First-principles data

Mg5 N4 Zn1 (Pmmn)
functional: HSE06
net magnetization: 0.0 Bohr magnetons per atom

Cd1 Mg2 Se3 (Cc), fluorine interstitial
functional: r2SCAN+rVV10, against HSE06's band edges
position of the defect's donor level below E_CBM: 2.27 eV
acceptor ionization energy ΔE_A from the valence band edge: 0.62 eV
deepest defect transition level, from the nearer of the VBM and CBM: 0.62 eV